With HSE06, we obtain for Mg3Ir2Cu (space group Cmmm) a bulk modulus B_0 of 125 GPa. With HSE06, we obtain for YGe3 (space group Pm-3m) a bulk modulus B_0 of 76 GPa. With PET-OMAD-S (machine-learned potential), we obtain for Cd6S5Se (space group R3m) a bulk modulus B_0 of 59 GPa. Calculations on NiIr3Co4 (space group C222) with PBEsol (remark: doubtful: it relaxed to a cell whose proportions differ from the given one's by over 8%) yield a bulk modulus B_0 of 278 GPa.